DFT results

When ordered Ge1.5Si1.5N4 in #174 (-1% biaxial strain parallel to (0001)) is calculated with DFT (PBE), the strain energy is 3.296 meV per atom and the average in-plane normal stress (+ tensile, − compressive) is -4.591 GPa.